Calculated properties

amorphous InGaO_x (In/Ga = 2/1), In atom (bonded to 6 O; 3.50 Å from the defect) at an O vacancy (charge +2; the missing O was bonded to 4 In; nearest metals In at 2.2 Å, In at 2.4 Å, In at 2.6 Å, In at 2.7 Å and In at 3.5 Å) | r2SCAN (remark: not checked against measurements; a learned potential made the glass; without the cell's charged background, about 0.2 eV higher per unit of positive charge; with the core hole its sign may differ) | initial-state contribution to the In 1s binding energy shift from the average over In atoms in the defect-free film -0.18 eV | In 1s BE shift (initial state only, same atom, defective minus pristine) 0.34 eV
amorphous InGaO_x (In/Ga = 3/1), In atom (bonded to 6 O; 3.22 Å from the defect) at an O vacancy (charge +2; the missing O was bonded to 2 In and 1 Ga; nearest metals Ga at 2.0 Å, In at 2.5 Å, In at 3.0 Å, In at 3.2 Å and Ga at 3.4 Å) | r2SCAN (remark: not checked against measurements; a learned potential made the glass; includes a lasting rearrangement of the glass; without the cell's charged background, about 0.2 eV higher per unit of positive charge; with the core hole its sign may differ) | initial-state contribution to the In 1s binding energy shift from the average over In atoms in the defect-free film 0.04 eV | In 1s BE shift (initial state only, same atom, defective minus pristine) 0.17 eV
amorphous InZnO_x (In/Zn = 5/1), In atom (bonded to 4 O; 3.16 Å from the defect) at two interstitial H from a split H2 (charge 0; as one H on metal and a hydroxyl; the metals nearest to either H are In at 1.8 Å, Zn at 2.3 Å, Zn at 2.4 Å, In at 2.8 Å and In at 2.8 Å) | r2SCAN (remark: not checked against measurements; a learned potential made the glass; with the core hole its sign may differ) | initial-state contribution to the In 1s binding energy shift from the average over In atoms in the defect-free film 0.09 eV | In 1s BE shift (initial state only, same atom, defective minus pristine) -0.07 eV
amorphous InGaO_x (In/Ga = 1/5), In atom (with a share of the trapped electrons; neighbours O at 2.09, 2.11, 2.25 and 2.33 Å; nearest metal Ga at 2.63 Å; 2.56 Å from the defect) at interstitial H (charge -1; as a hydroxyl; nearest metals Ga at 2.4 Å, In at 2.6 Å, Ga at 2.6 Å, Ga at 2.9 Å and In at 3.2 Å) | r2SCAN (remark: not checked against measurements; a learned potential made the glass; metals trap two of the electrons, and in HSE06 such forms are almost never as stable as charge +1; includes a lasting rearrangement of the glass; without the cell's charged background, about 0.2 eV higher per unit of positive charge; with the core hole its sign may differ) | initial-state contribution to the In 1s binding energy shift from the average over In atoms in the defect-free film -0.07 eV | In 1s BE shift (initial state only, same atom, defective minus pristine) -0.39 eV
amorphous oxide with a metal composition of In:Ga:Zn = 5:1:3, In atom (bonded to 5 O; 2.75 Å from the defect) at interstitial H (charge +1; as a hydroxyl; nearest metals Zn at 2.3 Å, Zn at 2.4 Å, Zn at 2.6 Å, In at 2.8 Å and Zn at 3.0 Å) | r2SCAN (remark: not checked against measurements; a learned potential made the glass; without the cell's charged background, about 0.2 eV higher per unit of positive charge; with the core hole its sign may differ) | initial-state contribution to the In 1s binding energy shift from the average over In atoms in the defect-free film 0.27 eV | In 1s BE shift (initial state only, same atom, defective minus pristine) 0.20 eV
amorphous oxide with a metal composition of In:Ga:Zn = 3:2:1, In atom (neighbours O at 2.14, 2.14, 2.22, 2.22 and 2.53 Å; H at 1.91 Å; nearest metal Ga at 3.00 Å; 1.91 Å from the defect) at an O vacancy holding two H (charge 0; as two H on metals; the missing O was bonded to 2 In and 1 Ga; nearest metals Ga at 2.0 Å, In at 2.0 Å, In at 2.2 Å, Ga at 3.2 Å and Ga at 3.4 Å) | r2SCAN (remark: not checked against measurements; a learned potential made the glass; with the core hole its sign may differ) | initial-state contribution to the In 1s binding energy shift from the average over In atoms in the defect-free film 0.37 eV | In 1s BE shift (initial state only, same atom, defective minus pristine) 0.28 eV
amorphous oxide with a metal composition of In:Ga:Zn = 3:1:1, In atom (neighbours O at 2.09, 2.11, 2.12, 2.16, 2.19 and 2.29 Å; nearest metal Zn at 3.25 Å; 2.58 Å from the defect) at interstitial H (charge +1; as a hydroxyl; nearest metals In at 2.6 Å, In at 2.6 Å, In at 2.6 Å, Ga at 2.7 Å and In at 2.8 Å) | r2SCAN (remark: not checked against measurements; a learned potential made the glass; includes a lasting rearrangement of the glass; without the cell's charged background, about 0.2 eV higher per unit of positive charge; with the core hole its sign may differ) | initial-state contribution to the In 1s binding energy shift from the average over In atoms in the defect-free film -0.10 eV | In 1s BE shift (initial state only, same atom, defective minus pristine) 0.33 eV
amorphous oxide with a metal composition of In:Ga:Zn = 4:1:1, In atom (bonded to 5 O; 2.45 Å from the defect) at an O vacancy (charge 0; the missing O was bonded to 4 In; nearest metals In at 1.8 Å, In at 2.0 Å, In at 2.4 Å, In at 2.7 Å and In at 3.6 Å) | r2SCAN (remark: not checked against measurements; a learned potential made the glass; it may ionize in a larger cell; with the core hole its sign may differ) | initial-state contribution to the In 1s binding energy shift from the average over In atoms in the defect-free film 0.18 eV | In 1s BE shift (initial state only, same atom, defective minus pristine) 0.32 eV
a-InGaZnO<sub>4</sub>, In atom (neighbours O at 2.02, 2.07, 2.22 and 2.22 Å; H at 1.74 Å; nearest metal Ga at 3.00 Å; 1.74 Å from the defect) at an O vacancy holding one H (charge -1; as H on metal; the missing O was bonded to 3 In; nearest metals In at 1.7 Å, In at 1.8 Å, In at 2.2 Å, Zn at 3.1 Å and In at 3.2 Å) | r2SCAN (remark: not checked against measurements; a learned potential made the glass; it may ionize in a larger cell; metals trap two of the electrons, and in HSE06 such forms are almost never as stable as charge +1; without the cell's charged background, about 0.2 eV higher per unit of positive charge; with the core hole its sign may differ) | initial-state contribution to the In 1s binding energy shift from the average over In atoms in the defect-free film -0.40 eV | In 1s BE shift (initial state only, same atom, defective minus pristine) 0.14 eV
amorphous oxide with a metal composition of In:Ga:Zn = 2:1:1, In atom (bonded to 6 O; 3.66 Å from the defect) at an O vacancy (charge 0; the missing O was bonded to 2 In, 1 Ga and 1 Zn; nearest metals Ga at 2.2 Å, Zn at 2.2 Å, In at 2.3 Å, In at 2.6 Å and In at 3.0 Å) | r2SCAN (remark: not checked against measurements; a learned potential made the glass; includes a lasting rearrangement of the glass; with the core hole its sign may differ) | initial-state contribution to the In 1s binding energy shift from the average over In atoms in the defect-free film 0.03 eV | In 1s BE shift (initial state only, same atom, defective minus pristine) 0.32 eV
amorphous In-Ga-Zn oxide (In:Ga:Zn = 10:1:1), In atom (bonded to 5 O; 3.85 Å from the defect) at interstitial H (charge -1; as a hydroxyl; nearest metals In at 2.4 Å, In at 2.7 Å, In at 2.8 Å, Ga at 2.9 Å and In at 3.4 Å) | r2SCAN (remark: not checked against measurements; a learned potential made the glass; the structure isn't a minimum in HSE06; it may ionize in a larger cell; metals trap two of the electrons, and in HSE06 such forms are almost never as stable as charge +1; includes a lasting rearrangement of the glass; without the cell's charged background, about 0.2 eV higher per unit of positive charge; with the core hole its sign may differ) | initial-state contribution to the In 1s binding energy shift from the average over In atoms in the defect-free film 0.56 eV | In 1s BE shift (initial state only, same atom, defective minus pristine) 0.16 eV
amorphous oxide with a metal composition of In:Ga:Zn = 2:3:1, In atom (bonded to 5 O; 3.98 Å from the defect) at an O vacancy holding two H (charge +2; as one H on metal and a hydroxyl; the missing O was bonded to 1 In and 2 Ga; nearest metals Ga at 1.8 Å, In at 2.2 Å, Ga at 2.5 Å, Ga at 3.4 Å and Ga at 3.8 Å) | r2SCAN (remark: not checked against measurements; a learned potential made the glass; without the cell's charged background, about 0.2 eV higher per unit of positive charge; with the core hole its sign may differ) | initial-state contribution to the In 1s binding energy shift from the average over In atoms in the defect-free film -0.46 eV | In 1s BE shift (initial state only, same atom, defective minus pristine) -0.05 eV